crystal  symmetry  theory  result
trigonal NiPdNpO₆  #163  r2SCAN+U  electron effective mass for density of states calculations 6.6 m0; conduction band effective density of states Nc at 300 K 4.3e+20 per cm³; separation between the lowest conduction band and the next one of the same spin 0.00 eV; opposite-spin CB edge relative to the overall CB minimum 0.06 eV; effective mass of holes 10 m0; m*_DOS,h 9.4 m0
orthorhombic Na₃VOS₃  #62  r²SCAN  electron effective mass for density of states calculations 7.9 m0; conduction band effective density of states Nc at 300 K 5.6e+20 per cm³; energy separation between the two lowest conduction bands 0.00 eV; effective mass of holes 4.6 m0; m*_DOS,h 4.0 m0; hole effective density of states (Nv) at 300 K 2e+20 per cm³
triclinic C₁₆H₁₆ClNO₂S  #2  r2SCAN+rVV10  electron effective mass for density of states calculations 6.4 m0; conduction band effective density of states Nc at 300 K 4.1e+20 per cm³; energy separation between the two lowest conduction bands 0.08 eV; effective mass of holes 26 m0; m*_DOS,h 14 m0; hole effective density of states (Nv) at 300 K 1.2e+21 per cm³
hexagonal PuClF  #187  r²SCAN  electron effective mass for density of states calculations 7.9 m0; conduction band effective density of states Nc at 300 K 5.5e+20 per cm³; separation between the lowest conduction band and the next one of the same spin 0.00 eV; effective mass of holes 24 m0; m*_DOS,h 31 m0; hole effective density of states (Nv) at 300 K 4.3e+21 per cm³